## bixbyite indium oxide, Ge-for-In substitution (Ge_In), defect charge +1, at the In position coordinated by 6 oxygen atoms at 2.18 Å
r2SCAN results
average partial charge from Bader analysis of 6 oxygen atoms 2.0 Å away from the defect center: -1.29 e
average partial charge from Bader analysis of 6 indium atoms 3.3 Å away from the defect center: 1.93 e
average partial charge from Bader analysis of 3 indium atoms 3.8 Å away from the defect center: 1.94 e
average partial charge from Bader analysis of 2 oxygen atoms 4.1 Å away from the defect center: -1.28 e

## hydroxylated monoclinic ZrO2(-111), with 4.5 bridging OH per nm², O atom (in HO2; bonded to H and O, and to Zr of the surface; donating an H bond to O) of reacted H2O2 (split into HO2 (on Zr) and H (on O)), coverage 0.75 per nm²
r2SCAN on r2SCAN+rVV10 geometries results
remark: other products may be lower; less sure, as electrons probably drifted into a level that the hole pulls down
q_Bader(O) with the core hole (hole charge included): -0.52 e
adsorbate's uptake of Bader electrons in response to core ionisation (overstates the charge transfer): 0.41

## IGZO (space group No. 10), vacancy-Ga pair (V_In–Ga_Zn), Ga and Zn ordered in rows, charge -2, on the In site with 6 O at 2.15 to 2.21 Å, atom: O with 1 Ga at 1.82 Å and 2 In at 2.11 Å, 1.8 Å from the defect
r2SCAN results
ground-state partial charge on oxygen from Bader analysis: -1.28 e
defect-induced change in the Bader charge on oxygen: 0.00 e

## (2×1)-reconstructed Si(100) surface with each dimer atom capped by one Cl, O atom (bonded to 2 Si of the surface) of reacted H2O2 (split into H2O (with no bond to the surface) and O (on Si)), adsorbed at a surface density of 0.85 × 10¹⁴ per cm²
r2SCAN on r2SCAN+rVV10 geometries results
remark: other products may be lower
initial-state Bader charge of O (no core hole): -1.62 e
q_Bader(O) with the core hole (hole charge included): -0.95 e
adsorbate's uptake of Bader electrons in response to core ionisation (overstates the charge transfer): 0.32

## amorphous Al2O3 bearing 7.2 OH groups per square nanometer, surface O atom (bonded to H and 2 Al; donating an H bond to O; 2.5 Å below the adsorbate-free surface's top heavy atom) beside intact adsorbed SiH2I2, adsorbed at a surface density of 0.90 × 10¹⁴ per cm²
r2SCAN on r2SCAN+rVV10 geometries results
remark: one small patch, and a learned potential made the glass; the surface is metastable, as it has a lower form; partly dissociated, with a bond stretched by over 18%; a bond of the surface opens
initial-state Bader charge of O (no core hole): -1.57 e
q_Bader(O) with the core hole (hole charge included): -0.92 e

## monoclinic HfO2 (space group P21/c), interstitial N next to interstitial N, charge -2, on the O site with 3 Hf at 2.04 to 2.14 Å
r2SCAN results
q_Bader(O) for one atom 2.8 Å from the defect center: -1.28 e
average partial charge from Bader analysis of 2 oxygen atoms 3.0 Å away from the defect center: -1.33 e
q_Bader(Hf) for one atom 3.2 Å from the defect center: 2.62 e
q_Bader(Hf) for one atom 3.3 Å from the defect center: 2.61 e
q_Bader(O) for one atom 3.3 Å from the defect center: -1.34 e
q_Bader(O) for one atom 3.4 Å from the defect center (lower of 2 distinct values at this distance): -1.33 e

## clean Mo(110), O atom (bonded to N, and to 2 Mo of the surface) of intact adsorbed NO, adsorbed at a surface density of 0.89 × 10¹⁴ per cm²
r2SCAN on r2SCAN+rVV10 geometries results
initial-state Bader charge of O (no core hole): -0.72 e
q_Bader(O) with the core hole (hole charge included): -0.52 e
adsorbate's uptake of Bader electrons in response to core ionisation (overstates the charge transfer): 0.78

## argutite (germanium dioxide), vacancy-F pair (V_Ge–F_O), defect charge of -3
r2SCAN results
q_Bader(O) for one atom 2.0 Å from the defect center: -1.25 e
q_Bader(Ge) for one atom 2.2 Å from the defect center: 2.60 e
average partial charge from Bader analysis of 2 oxygen atoms 2.2 Å away from the defect center: -1.20 e
q_Bader(O) for one atom 2.4 Å from the defect center: -1.27 e
q_Bader(Ge) for one atom 2.6 Å from the defect center: 2.60 e
average partial charge from Bader analysis of 4 oxygen atoms 2.9 Å away from the defect center: -1.29 e

## alpha-quartz silica (space group No. 154), vacancy-Sn pair (V_Si–Sn_Si), charge 0, atom: O with 2 O at 1.44 to 1.48 Å, part of the defect
r2SCAN results
ground-state partial charge on oxygen from Bader analysis: -0.10 e
defect-induced change in the Bader charge on oxygen: 1.52 e

## clean Cu(111), O atom (in C5O5W; bonded to C; one of 5 alike) of reacted W(CO)6 (split into C5O5W (on Cu) and CO (on Cu)), adsorbed at a surface density of 1.14 × 10¹⁴ per cm²
r2SCAN on r2SCAN+rVV10 geometries results
remark: other products may be lower
initial-state Bader charge of O (no core hole): -1.11 e
difference between the highest and lowest initial-state O 1s shifts of like atoms: 0.14 eV

## cubic scandium oxide (space group No. 206), missing O atom (V_O), defect charge of +2
r2SCAN results
average partial charge from Bader analysis of 2 oxygen atoms 3.5 Å away from the defect center: -1.38 e
q_Bader(Sc) for one atom 3.7 Å from the defect center: 2.08 e
q_Bader(O) for one atom 4.1 Å from the defect center: -1.35 e
q_Bader(O) for one atom 4.2 Å from the defect center: -1.35 e
average partial charge from Bader analysis of 2 oxygen atoms 4.3 Å away from the defect center: -1.35 e

## boron nitride (space group No. 216), vacancy-O pair (V_B–O_N), charge -2, atom: O with 3 B at 1.52 Å, part of the defect
r2SCAN results
ground-state partial charge on oxygen from Bader analysis: -1.59 e